Computed values

Bi2Ti2O7 (P212121) / r²SCAN+U / volumetric mass density: 7.28 g/cm3 / decomposition energy ΔEd (compound minus competing phases): 13 meV atom⁻¹
hexagonal NiSe (P63/mmc) / r²SCAN / volumetric mass density: 7.05 g/cm3 / decomposition energy ΔEd (compound minus competing phases): -30 meV atom⁻¹ [experiment: density 7.2 g/cm³ (hexagonal, 298 K)]